Calculated properties

compound  case  functional  remark  result
a-Ga-Zn-O (cation ratio Ga:Zn = 1:2)  O atom (of a hydroxyl; neighbours Ga at 1.88 Å (which has 4 O), Zn at 1.98 Å (4 O), Zn at 2.24 Å (5 O); H at 1.003 Å; 1.0 Å from the defect) at interstitial H (charge +1; as a hydroxyl; nearest metals Ga at 2.4 Å, Zn at 2.5 Å, Zn at 2.5 Å, Zn at 2.6 Å and Zn at 2.8 Å)  LAK on r2SCAN geometries  such values missed their lab check; a learned potential made the glass; includes a lasting rearrangement of the glass  quadrupole coupling C_Q of ¹⁷O -4.82 MHz; field-gradient asymmetry η 0.72
a-In-Zn-O (cation ratio In:Zn = 2:1)  O atom (bonded to 3 In and 1 Zn; 3.26 Å from the defect) at an O vacancy holding one H (charge +1; as H on metal; the missing O was bonded to 4 In; nearest metals In at 2.1 Å, In at 2.2 Å, In at 2.6 Å, In at 3.0 Å and In at 3.5 Å)  r2SCAN  such values missed their lab check; a learned potential made the glass; the sign means little, as η is near 1  quadrupole coupling C_Q of ¹⁷O 3.36 MHz; field-gradient asymmetry η 0.91
amorphous indium gallium zinc oxide with an atomic ratio of In:Ga:Zn = 2:1:1  O atom (bonded to 2 In, 1 Ga and 1 Zn; 2.86 Å from the defect) at interstitial H (charge -1; as H on metal; nearest metals Ga at 1.8 Å, In at 2.1 Å, Zn at 2.6 Å, Zn at 2.7 Å and In at 3.0 Å)  r2SCAN  such values missed their lab check; a learned potential made the glass; usually not the lowest form at this charge  quadrupole coupling C_Q of ¹⁷O 2.88 MHz; field-gradient asymmetry η 0.72
low-density a-InGaZnO4 model with ρ = 5.53 g·cm⁻³  O atom (bonded to 2 In and 1 Ga; 3.76 Å from the defect) at an O vacancy holding one H (charge -1; as H on metal; the missing O was bonded to 2 In and 1 Ga; nearest metals In at 1.9 Å, Ga at 1.9 Å, In at 2.1 Å, Zn at 3.9 Å and Zn at 3.9 Å)  LAK on r2SCAN geometries  such values missed their lab check; a learned potential made the glass; metals trap two of the electrons, and in HSE06 such forms are almost never as stable as charge +1  quadrupole coupling C_Q of ¹⁷O 4.62 MHz